Si2N2O (Cmc21), O on N's site next to a vacancy of Si, charge -2, spin 1/2, about C1 symmetry, nucleus: N with 2 Si at 1.66 Å, with the most spin
functional: DD-PBE0 on HSE06 geometries
isotropic ¹⁴N hyperfine coupling a: 42.4 MHz
axial ¹⁴N hyperfine coupling b (A∥ = a + 2b): 34.4 MHz
quadrupole coupling eQVzz/h of ¹⁴N: 4.73 MHz
net spin on the atom (in its Voronoi cell): 0.712 electrons

β-trisilicon tetranitride, Fe$_{Si}$ defect, charge -2, spin 2, about Cs symmetry, nucleus: N with 2 Si at 1.65 Å and 1 Fe at 1.95 Å, 1.95 Å from the atom with the most spin
functional: DD-PBE0 on HSE06 geometries
isotropic ¹⁴N hyperfine coupling a: 2.77 MHz
axial ¹⁴N hyperfine coupling b (A∥ = a + 2b): 0.60 MHz
quadrupole coupling eQVzz/h of ¹⁴N: 1.34 MHz
net spin on the atom (in its Voronoi cell): 0.073 electrons